| Crystal | System | Functional | Remark | Result |
|---|---|---|---|---|
| sigma-5 (210)[001] symmetric tilt grain boundary in fcc Ir with Cl impurity | replacing iridium 0.8 Å from the grain-boundary plane, one solute atom for every 0.83 nm² | r2SCAN | this method missed its lab check | solute segregation energy, referenced to a substitutional site in bulk Ir (negative values favour segregation) -1.84 eV |
| F segregant at the Ta-terminated Ir(111)/WC-type TaN(0001) coincidence interface | one solute atom per 1.02 nm², with TaN strained 2.7% and 2.7% to fit a 16:13 surface-cell match at 13.9° rotation | r2SCAN | not checked against measurements; an idealized interface, with no sites tried inside the TaN | minimum segregation energy over all sites, relative to a substitutional site in bulk Ir (negative if bound) -4.25 eV |
| S at the coincidence interface of Ir(111) with O-terminated α-quartz SiO2(0001) | substituting for Ir 0.8 Å from the interface plane, one solute atom per 0.83 nm², matched at 13:4 surface cells, rotated by 13.9°, SiO2 strained by -0.4% and -0.4% | r2SCAN | not checked against measurements; an idealized interface, with no sites tried inside the SiO2; the partner has distorted | solute segregation energy, referenced to a substitutional site in bulk Ir (negative values favour segregation) -2.52 eV |
| O at the coincidence interface of Ir(111) with two sheets of graphene | one solute atom per 0.83 nm², matched at 13:16 surface cells, rotated by 13.9°, graphene strained by -0.5% and -0.5% | r2SCAN+rVV10 | not checked against measurements; an idealized interface, with no sites tried inside the graphene | minimum segregation energy over all sites, relative to a substitutional site in bulk Ir (negative if bound) -3.70 eV |